DFT results

tetragonal Be2 S1 Te1 (space group I-42d), +3.6% biaxial strain in (001), no Poisson relaxation
functional: GAM
lowest optical phonon at the zone centre (negative if imaginary): 119.7 cm⁻¹
mean electronic relative permittivity: 6.357
long-wavelength refractive index (mean over directions): 2.521
birefringence (extraordinary less ordinary index): -0.023

Ba2RuTlO6 (space group Fm-3m), on the lattice of Ba2RuAlO6
functional: DFT (PBEsol)
lowest optical phonon at the zone centre (negative if imaginary): -147.6 cm⁻¹

tetragonal Al1 B1 O4 Zn1 (space group I-4), +1.6% biaxial strain in (001), no Poisson relaxation
functional: r2SCAN meta-GGA
lowest optical phonon at the zone centre (negative if imaginary): 173.7 cm⁻¹
mean electronic relative permittivity: 2.982
long-wavelength refractive index (mean over directions): 1.727
birefringence (extraordinary less ordinary index): -0.011

chalcopyrite-type CuPN2
functional: DFT (PBEsol)
lowest optical phonon at the zone centre (negative if imaginary): 118.8 cm⁻¹
mean lattice thermal conductivity at 300 K: 16.12 W/(m K)
lattice thermal conductivity across the c axis at 300 K: 14.73 W/(m K)
lattice thermal conductivity along the c axis at 300 K: 18.90 W/(m K)
mean lattice thermal conductivity at 300 K with a single isotope of each element: 16.20 W/(m K)

monoclinic Hg1 Li2 S3 Si1 Te1 (space group Cm)
functional: r2SCAN meta-GGA
lowest optical phonon at the zone centre (negative if imaginary): 31.77 cm⁻¹

monoclinic Ba2 Br1 N2 (space group C2/c)
functional: HSE06 hybrid DFT
lowest optical phonon at the zone centre (negative if imaginary): 67.66 cm⁻¹

cubic Cr1 Fe1 Ta2 (space group Fm-3m), +3% biaxial strain in (001), no Poisson relaxation
functional: PET-OMat-S (machine-learned potential)
lowest optical phonon at the zone centre (negative if imaginary): 139.0 cm⁻¹

monoclinic Br2 Cl4 Cs2 Ti1 (space group C2/m), at the lattice parameters of Cs2HfCl4Br2
functional: DFT (PBEsol)
lowest optical phonon at the zone centre (negative if imaginary): 32.02 cm⁻¹
mean electronic relative permittivity: 3.540
long-wavelength refractive index (mean over directions): 1.881